formula & space group & method & remark & result \\
\hline
CsRbSeF₆ & P3m1, #156 & PET-MAD-S 1.6 (machine-learned potential) & - & volume per atom 18 Å³ per atom \\
HfScCoNi & Amm2, #38 & r²SCAN & - & E_f -0.3 eV per atom \\
Ti₂WSi₆ & C222, #21 & vdW-DF2 & doubtful: it includes the strain energy of another functional's geometry & E_f -0.1 eV per atom \\
La3Y3Zn3Al2Ga & Imm2 & HISS+SOC & - & computed band gap 0.0 eV \\